Calculations on ordered In0.4Al0.6As (space group Cm) with HSE06 yield an average volume per atom of 25.0 Å^3/atom.